Calculated properties

Mg3Au2Sn in P4/mmm
functional: r²SCAN
modulus of rigidity: 17.3 GPa
Young's modulus (Y): 48.0 GPa
Poisson's coefficient ν: 0.38
mass per unit volume: 8.30 g/cm3
bulk modulus (K): 69.5 GPa
universal elastic anisotropy index: 1.4

Bi2Ag3K2Cs in R-3m, #166
functional: r2SCAN+rVV10
modulus of rigidity: 12.1 GPa
Young's modulus (Y): 30.6 GPa
Poisson's coefficient ν: 0.26
mass per unit volume: 6.03 g/cm3
bulk modulus (K): 21.5 GPa
universal elastic anisotropy index: 0.49

ilmenite-type VMnO3 in P-1, #2
functional: r2SCAN+U
modulus of rigidity: 67.7 GPa
Young's modulus (Y): 179 GPa
Poisson's coefficient ν: 0.32
mass per unit volume: 4.82 g/cm3
bulk modulus (K): 163 GPa
universal elastic anisotropy index: 0.44

Zn2Au8Ca in C2/m, #12
functional: r²SCAN
modulus of rigidity: 24.4 GPa
Young's modulus (Y): 68.2 GPa
Poisson's coefficient ν: 0.40
mass per unit volume: 14.9 g/cm3
bulk modulus (K): 104 GPa
universal elastic anisotropy index: 3.7

WVHf in Imma, #74
functional: r²SCAN
modulus of rigidity: 54.7 GPa
Young's modulus (Y): 150 GPa
Poisson's coefficient ν: 0.37
mass per unit volume: 13.4 g/cm3
bulk modulus (K): 194 GPa
universal elastic anisotropy index: 0.17

CdNa2Ge2S6 in Cc, #9
functional: r²SCAN
modulus of rigidity: 12.9 GPa
Young's modulus (Y): 33.1 GPa
Poisson's coefficient ν: 0.29
mass per unit volume: 3.07 g/cm3
bulk modulus (K): 25.2 GPa
universal elastic anisotropy index: 0.52
measured: density = 3.128 g/cm³ (monoclinic, calculated from X-ray cell)

Y6BiAs2Te3 in C2/m
functional: r2SCAN+rVV10
modulus of rigidity: 42.9 GPa
Young's modulus (Y): 107 GPa
Poisson's coefficient ν: 0.24
mass per unit volume: 6.33 g/cm3
bulk modulus (K): 69.2 GPa
universal elastic anisotropy index: 0.99

Mg4Te3S in Pmn2_1, #31
functional: r2SCAN+rVV10
modulus of rigidity: 14.2 GPa
Young's modulus (Y): 38.4 GPa
Poisson's coefficient ν: 0.35
mass per unit volume: 3.51 g/cm3
bulk modulus (K): 43.2 GPa
universal elastic anisotropy index: 0.14

SrBa5Sb4 in C2/m, #12
functional: r2SCAN+rVV10
modulus of rigidity: 12.5 GPa
Young's modulus (Y): 32.6 GPa
Poisson's coefficient ν: 0.30
mass per unit volume: 4.84 g/cm3
bulk modulus (K): 26.6 GPa
universal elastic anisotropy index: 0.85

Y3O4Br in Cmcm, #63
functional: r²SCAN
modulus of rigidity: 39.7 GPa
Young's modulus (Y): 107 GPa
Poisson's coefficient ν: 0.34
mass per unit volume: 4.93 g/cm3
bulk modulus (K): 112 GPa
universal elastic anisotropy index: 2.1

La3Y5O12 in P1
functional: r²SCAN
modulus of rigidity: 53.4 GPa
Young's modulus (Y): 141 GPa
Poisson's coefficient ν: 0.32
mass per unit volume: 5.40 g/cm3
bulk modulus (K): 134 GPa
universal elastic anisotropy index: 0.11

BaYAuS3 in Cmcm
functional: r²SCAN
modulus of rigidity: 28.7 GPa
Young's modulus (Y): 73.4 GPa
Poisson's coefficient ν: 0.28
mass per unit volume: 5.92 g/cm3
bulk modulus (K): 54.6 GPa
universal elastic anisotropy index: 0.74